First-principles data

## L12 TiIr₃ (Pm-3m, #221), Zr on the Ti site, 1-in-8 replacement
BLYP results
density of states within about 0.4 eV of the Fermi level: 0.748 states/eV per atom

## ScRh6Ga5 (C2/m), Zn substituting for Ga (site 3 of 3), 1 in 15
HSE06 results
density of states within about 0.4 eV of the Fermi level: 0.199 states/eV per atom

## Lu₅Si₃ (P6₃/mcm, #193)
vdW-DF results
density of states within about 0.4 eV of the Fermi level: 0.528 states/eV per atom

## LaRhSn₅ (P4/mmm, #123), neutral Rh-on-La antisite, 28 atoms/cell
optB86b-vdW results
density of states within about 0.4 eV of the Fermi level: 0.460 states/eV per atom

## Nb₄N₅ (I4/m, #87), Na on the Nb site, 1-in-16 replacement
r²SCAN results
density of states within about 0.4 eV of the Fermi level: 0.183 states/eV per atom

## B2 VRu (Pm-3m), Mo substituting for V, 1 in 16
r2SCAN+rVV10 results
density of states within about 0.4 eV of the Fermi level: 1.230 states/eV per atom

## Mn4AlZn3 (Im-3m)
PBEsol results
density of states within about 0.4 eV of the Fermi level: 0.644 states/eV per atom
spin polarisation near the Fermi level: -48.32 %
shear modulus (Hill average): 57.87 GPa
Young's modulus (Hill average): 153.4 GPa
highest zone-centre vibration of the computed cell: 351.6 cm⁻¹
largest spin moment on one atom: 2.554 μB

## Nb₂Rh₉Zn (P4/mmm, #123), neutral Zn-on-Nb antisite, 48 atoms/cell
r²SCAN results
density of states within about 0.4 eV of the Fermi level: 0.829 states/eV per atom

## TaPd (P4/nmm, #129), In on the Pd site, 1-in-16 replacement
r2SCAN+SOC results
density of states within about 0.4 eV of the Fermi level: 0.635 states/eV per atom

## Cu₃AgP₄Se₄ (Pm, #6)
r²SCAN results
density of states within about 0.4 eV of the Fermi level: 0.178 states/eV per atom
energy of mixing from CuPSe and AgPSe in the Pnma structure: 10.64 meV/atom

## GaBAsSb (Pmm2, #25)
GAM results
density of states within about 0.4 eV of the Fermi level: 0.065 states/eV per atom

## V₂GaC (P6₃/mmc, #194), Cl on the C site, 1-in-8 replacement
r²SCAN results
density of states within about 0.4 eV of the Fermi level: 0.597 states/eV per atom